At the ωB97M-V without VV10//ωB97X-D3(BJ) level, gaseous HfCl3(NH2) (name: amidotrichlorohafnium) (remark: not checked against measurements) shows a mean static electronic polarizability of 13.3 Å³.
At the ωB97M-V without VV10//ωB97X-D3(BJ) level, gaseous Mg(EtCp)2 (name: bis(ethylcyclopentadienyl)magnesium) (remark: not checked against measurements) shows a mean static electronic polarizability of 25.2 Å³.
According to ωB97M-V without VV10//ωB97X-D3(BJ), gaseous Pt(OAc) (name: (acetato)platinum) (remark: not checked against measurements) has a mean static electronic polarizability of 9.41 Å³.
According to ωB97M-V without VV10//ωB97X-D3(BJ), gaseous Ge(CF3) (name: (trifluoromethyl)germanium) (remark: not checked against measurements) has a mean static electronic polarizability of 7.52 Å³.